Formula, Space group, Functional, Remark, Heat of formation [eV atom⁻¹]
ErFTe, P4/nmm, PBEsol, -, -2.5
NbPd₃, P6₃/mmc, BLYP, doubtful: it includes the strain energy of another functional's geometry, -0.3